Calculated properties

r2SCAN run on Y2MgRu5B2 [No. 127] finished: ρλ figure of merit along the worst transport axis = 21.6 ×10⁻¹⁶ Ω m²
r2SCAN run on La3MgP2N6 [No. 164] finished: ρλ figure of merit along the worst transport axis = 214 ×10⁻¹⁶ Ω m²
r2SCAN run on YMg3Ru [No. 11] finished: ρλ figure of merit along the worst transport axis = 23.9 ×10⁻¹⁶ Ω m²
r2SCAN+rVV10 run on AgTaNbS4 [No. 156] finished: ρλ figure of merit along the worst transport axis = 657 ×10⁻¹⁶ Ω m²
r2SCAN run on LaNi4In [No. 65] finished: ρλ figure of merit along the worst transport axis = 18.7 ×10⁻¹⁶ Ω m²
r2SCAN run on BaSr2Pd9 [No. 166] finished: ρλ figure of merit along the worst transport axis = 41.9 ×10⁻¹⁶ Ω m²
r2SCAN run on Ti4CrGa3 [No. 139] finished: ρλ figure of merit along the worst transport axis = 23.3 ×10⁻¹⁶ Ω m²
r2SCAN run on Mg3Ag8 [C2/m] finished: ρλ figure of merit along the worst transport axis = 11.0 ×10⁻¹⁶ Ω m²
r2SCAN run on Sr2Pd3CuAs4 [No. 115] finished: ρλ figure of merit along the worst transport axis = 30.0 ×10⁻¹⁶ Ω m²
r2SCAN run on NpMgPd6 [P4/mmm] finished: ρλ figure of merit along the worst transport axis = 24.0 ×10⁻¹⁶ Ω m²
r2SCAN run on Y2Sc2Ga2O [No. 139] finished: ρλ figure of merit along the worst transport axis = 91.2 ×10⁻¹⁶ Ω m²
r2SCAN run on PdPt4Sb2 [No. 123] finished: ρλ figure of merit along the worst transport axis = 14.7 ×10⁻¹⁶ Ω m²
r2SCAN run on MgZr2Co3 [P4/mmm] finished: ρλ figure of merit along the worst transport axis = 43.5 ×10⁻¹⁶ Ω m²
r2SCAN+rVV10 run on Sr3Zn2Bi4 [No. 12] finished: ρλ figure of merit along the worst transport axis = 134 ×10⁻¹⁶ Ω m²
r2SCAN run on VAuZn [No. 63] finished: ρλ figure of merit along the worst transport axis = 29.1 ×10⁻¹⁶ Ω m²
r2SCAN run on BaCaLa2 [No. 99] finished: ρλ figure of merit along the worst transport axis = 98.1 ×10⁻¹⁶ Ω m²
r2SCAN run on Pd3Au4Bi [No. 71] finished: ρλ figure of merit along the worst transport axis = 15.7 ×10⁻¹⁶ Ω m²
r2SCAN run on ScRuH [No. 51] finished: ρλ figure of merit along the worst transport axis = 33.2 ×10⁻¹⁶ Ω m²
r2SCAN run on CrCo2GaC [No. 123] finished: ρλ figure of merit along the worst transport axis = 16.4 ×10⁻¹⁶ Ω m², transport spin polarisation = -15 %
r2SCAN run on Zr6NbBi2 [No. 189] finished: ρλ figure of merit along the worst transport axis = 28.9 ×10⁻¹⁶ Ω m²
r2SCAN+rVV10 run on Bi9I2 [No. 11] finished: ρλ figure of merit along the worst transport axis = 115 ×10⁻¹⁶ Ω m²
r2SCAN run on VMn11Ga2Al2 [No. 166] finished: ρλ figure of merit along the worst transport axis = 20.4 ×10⁻¹⁶ Ω m², transport spin polarisation = 46 %
r2SCAN run on La6In5Sn [No. 65] finished: ρλ figure of merit along the worst transport axis = 38.1 ×10⁻¹⁶ Ω m²
r2SCAN run on Ca2Au5Al2 [No. 123] finished: ρλ figure of merit along the worst transport axis = 20.0 ×10⁻¹⁶ Ω m²